First-principles data

Crystal & Space group & Method & Result \\
\hline
Ac2MgFeO6 & C2/m & r2SCAN+U & Fe–O nearest-neighbor distance 1.87 Å; Mg–O nearest-neighbor distance 2.02 Å; Ac–O nearest-neighbor distance 2.54 Å \\
Y2Co2Sn2C & C2/m & r²SCAN & shear elastic modulus 40.1 GPa; Young's modulus (Y) 107 GPa; Poisson coefficient 0.33; mass density 6.95 g/cc; hydrostatic bulk modulus 103 GPa; universal anisotropy 0.48 \\
Tutton salt Tl2Mg(SeO4)2·6H2O & - & r²SCAN & energy above the ground-state hull 0.0 meV per atom; cohesive energy 3.67 eV per atom; mass density 3.85 g/cc; formation energy with SOC -1.121 eV per atom \\
MgRh2Zn2 & P4/mbm & r²SCAN & heat of formation -0.4 eV per atom \\
La3P2S & P-3m1 & r2SCAN+rVV10 & shear elastic modulus 47.3 GPa; Young's modulus (Y) 119 GPa; Poisson coefficient 0.25; mass density 5.26 g/cc; hydrostatic bulk modulus 80.4 GPa; universal anisotropy 0.95 \\
LaCrGe3 & P63/mmc & r²SCAN & ρλ product along the least favorable axis 91.0 ×10⁻¹⁶ Ω m² \\
CeFe2GeO6 & C2/m & HSE & calculated smallest direct gap 2.08 eV \\
double perovskite Ba2NiMoO6 & Fm-3m & r2SCAN+U & energy above the ground-state hull 0.0 meV per atom; mass density 6.64 g/cc \\
HfZr2Pt & P4/mmm & r²SCAN & bare intraband plasma frequency ħω_p 4.31 eV; lowest unscreened intraband plasma energy over electric-field directions 3.50 eV; lowest-energy plasmon 16.09 eV; −ε′/ε″ (633 nm) 0.35; percentage of solar radiation absorbed by an opaque slab 37 %; visible light transmission (VLT) through a 10 nm film 21 % \\
Ba2Cu4Sb3As & P-4m2 & r²SCAN & volume per atom 23 Å3/atom \\
La4BiSbN & Cmcm & r2SCAN+rVV10 & avg. Bader charge (La) 1.35 e; avg. Bader charge (Bi) -1.77 e; avg. Bader charge (Sb) -1.88 e; avg. Bader charge (N) -1.76 e \\
Y3InS6 & Cmc21 & r²SCAN & avg. Bader charge (Y) 2.05 e; avg. Bader charge (In) 1.33 e; avg. Bader charge (S) -1.25 e \\